Simulation summary

Task: estimate the PET-OMat-S+D3(BJ) (machine-learned potential) result for S-site Cl in ordered In₀.₅Ga₀.₅S₀.₂₅Se₀.₇₅ [P3m1, #156] (1 in 4).
Answer: substitution energy E_sub 0.16 eV

Q: What does LDA give for S substituting for N (next to 3 In and 3 Sc) in Sc3InN4 [R-3m] (1 in 16) (remark: doubtful: it includes the strain energy of another functional's geometry)?
A: The substitution energy E_sub is 1.71 eV.

Task: estimate the LDA result for Te-site Br in Ge1 Te1 Zr1 [P4/nmm, #129] (1 in 8).
Answer: substitution energy E_sub -0.41 eV

Task: estimate the PBEsol result for Nb substituting for Ti in TiTaC [Imma] (1 in 8).
Answer: substitution energy E_sub 0.35 eV